formula & system & method & remark & result \\
\hline
SiF$_{2}$* → SiF* + F* on Mo(321) & - & r2SCAN+rVV10//rev-vdW-DF2 & the same calculation in rev-vdW-DF2 missed its lab check & transition-state energy relative to the adsorbed reactant 0.21 eV; transition-state energy referenced to the vapor-phase reactant -3.32 eV \\
CH$_{2}$CHCHCH* → CH$_{2}$CHCCH* + H* on Ru(10-15) & - & optB88-vdW//rev-vdW-DF2 & the same calculation in rev-vdW-DF2 missed its lab check & transition-state energy relative to the adsorbed reactant 0.40 eV \\
the reaction CHCHCO* → C2H2* + CO* on Rh(211) & - & optB88-vdW//rev-vdW-DF2 & the same calculation in rev-vdW-DF2 missed its lab check & transition-state energy relative to the adsorbed reactant 0.51 eV \\
the reaction CH3N(C)CH2CHNC* → CH3N(C)CH2CH* + CN* on Al/Co-terminated CoAl(110) & - & optB88-vdW//rev-vdW-DF2 & the same calculation in rev-vdW-DF2 missed its lab check & transition-state energy relative to the adsorbed reactant 0.92 eV \\
the reaction CO2* → CO* + O* on Al-terminated Al3Ta(110) & - & r2SCAN+rVV10//rev-vdW-DF2 & the same calculation in rev-vdW-DF2 missed its lab check; the saddle has no imaginary mode on a rigid slab & transition-state energy relative to the adsorbed reactant 0.20 eV; transition-state energy referenced to the vapor-phase reactant -0.83 eV \\
decomposition of surface-bound Ru(CO)$_{5}$ to surface-bound Ru(CO)$_{4}$ and CO on aluminum-terminated RuAl(100) & - & rev-vdW-DF2 & this method missed its lab check & transition-state energy relative to the adsorbed reactant 0.28 eV; transition-state energy referenced to the vapor-phase reactant -1.90 eV \\
loss of one Br atom from adsorbed TiNBr$_{2}$ to the N/Ti-terminated TiN(100) surface, leaving TiNBr* and Br* & - & r2SCAN+rVV10//rev-vdW-DF2 & the same calculation in rev-vdW-DF2 missed its lab check; the saddle has no imaginary mode on a rigid slab & transition-state energy relative to the adsorbed reactant 1.33 eV \\
SiCl$_{2}$N(C(CH$_{3}$)(NCH$_{3}$))(CH$_{3}$)* → Me-amd* + SiCl$_{2}$* on Si-terminated RhSi(011) (MnP-type, b < a < c) & Me-amd: N,N'-dimethylacetamidinate & optB88-vdW//rev-vdW-DF2 & the same calculation in rev-vdW-DF2 missed its lab check & transition-state energy relative to the adsorbed reactant 0.58 eV \\
the reaction SiCl3F* → SiCl3* + F* on Si-terminated Mo5Si3(110) & - & RPBE//rev-vdW-DF2 & the reactant is unbound in this method, so this means little & transition-state energy relative to the adsorbed reactant 1.09 eV \\
reaction C6H6* → cyclo[CCHCHCHCHCH]* + H* on Si-terminated C54-TiSi2(111) precovered with 18.4 Si per nm² & simulation cell of 1.36 nm² in the surface plane & RPBE//rev-vdW-DF2 & the surface itself rearranges; the layer rearranges into a lower form than its reference; an adsorbed state may be short-lived; the layer is metastable; only an estimate, as no saddle converged; the reactant is unbound in this method, so this means little & transition-state energy relative to the adsorbed reactant 0.30 eV \\
OSiO* → SiO* + O* on the Si-terminated tetragonal WSi$_{2}$(112) surface & - & rev-vdW-DF2 & this method missed its lab check; the surface itself rearranges & transition-state energy relative to the adsorbed reactant 0.81 eV \\
H loss from adsorbed SiH$_{3}$N(CH$_{3}$)$_{2}$ to give SiH$_{2}$N(CH$_{3}$)$_{2}$* and H* on the Ni/Si termination of NiSi(111) after preadsorption of 1.7 CH$_{2}$CHCH$_{2}$/nm² & simulation cell of 1.16 nm² in the surface plane & optB88-vdW//rev-vdW-DF2 & the same calculation in rev-vdW-DF2 missed its lab check on clean surfaces' barriers; an adsorbed state may be short-lived & transition-state energy relative to the adsorbed reactant 0.06 eV \\
CCCHCC* fragmentation step giving CHCC* + C2* on a RhAl(110) slab with an Al/Rh mixed termination & - & optB88-vdW//rev-vdW-DF2 & the same calculation in rev-vdW-DF2 missed its lab check & transition-state energy relative to the adsorbed reactant 1.87 eV \\
loss of one H atom from adsorbed CH$_{2}$CHCH$_{2}$ to the Al/Ni-terminated NiAl(110) surface, leaving CH$_{2}$CHCH* and H* & - & optB88-vdW//rev-vdW-DF2 & the same calculation in rev-vdW-DF2 missed its lab check & transition-state energy relative to the adsorbed reactant 0.97 eV \\
HCOOH* → COOH* + H* on Ir(211) & - & rev-vdW-DF2 & this method missed its lab check; the saddle is mainly another motion than the bond's breaking & transition-state energy relative to the adsorbed reactant 0.10 eV; transition-state energy referenced to the vapor-phase reactant -1.01 eV \\
reaction AlH(N(CH3)2)* → AlH* + N(CH3)2* on Al-terminated θ-CuAl2(001) & - & RPBE//rev-vdW-DF2 & the surface itself rearranges & transition-state energy relative to the adsorbed reactant 0.85 eV \\
reaction C6H6* → CHCHCHCHCHCH* on Co(0001) & - & RPBE//rev-vdW-DF2 & the reactant is unbound in this method, so this means little & transition-state energy relative to the adsorbed reactant 1.01 eV \\
Si$_{2}$H$_{6}$* → SiH$_{3}$SiH$_{2}$* + H* on the Si-terminated tetragonal MoSi$_{2}$(112) surface & - & optB88-vdW//rev-vdW-DF2 & the same calculation in rev-vdW-DF2 missed its lab check & transition-state energy relative to the adsorbed reactant 0.50 eV; transition-state energy referenced to the vapor-phase reactant 0.03 eV \\
dissociation of adsorbed CH$_{2}$NH$_{2}$ into CH$_{2}$NH* and H* on Al-terminated Al$_{3}$Ti(110) & - & rev-vdW-DF2 & this method missed its lab check & transition-state energy relative to the adsorbed reactant 1.01 eV \\
the reaction (CH3)3CNH2* → CH3C(CH3)CH3* + NH2* on N-terminated ε-TaN(10-11) & - & optB88-vdW//rev-vdW-DF2 & the same calculation in rev-vdW-DF2 missed its lab check; further bonds break past the saddle & transition-state energy relative to the adsorbed reactant 1.13 eV; transition-state energy referenced to the vapor-phase reactant -0.94 eV \\
CH$_{3}$CHNCH$_{3}$* → CH$_{3}$CNCH$_{3}$* + H* on Cu(111) & - & r2SCAN+rVV10//rev-vdW-DF2 & the same calculation in rev-vdW-DF2 missed its lab check & transition-state energy relative to the adsorbed reactant 0.91 eV; transition-state energy referenced to the vapor-phase reactant -0.05 eV \\
reaction Ni(EtCp)2* → Ni(cyclo[C(CHCH3)CHCHCHCH])(EtCp)* + H* on Ni(111) & - & optB88-vdW//rev-vdW-DF2 & the same calculation in rev-vdW-DF2 missed its lab check & transition-state energy relative to the adsorbed reactant 0.59 eV; transition-state energy referenced to the vapor-phase reactant -1.43 eV \\
reaction Ni(acac)2* → Ni(CH3C(O)CHC(CH2)O)(acac)* + H* on Si-terminated NiSi2(111) & acac: acetylacetonate & optB88-vdW//rev-vdW-DF2 & the same calculation in rev-vdW-DF2 missed its lab check; a lower path, on which other bonds change too, may exist; the barrier may be too low, as DFT didn't follow the whole path & transition-state energy relative to the adsorbed reactant 1.16 eV; transition-state energy referenced to the vapor-phase reactant -0.81 eV \\
H-loss step C$_{2}$H$_{5}$* → CH$_{3}$CH* + H* on the ScSi(010) slab (Sc/Si-terminated, bulk cell edges c < a < b) & - & optB88-vdW//rev-vdW-DF2 & the same calculation in rev-vdW-DF2 missed its lab check & transition-state energy relative to the adsorbed reactant 1.67 eV \\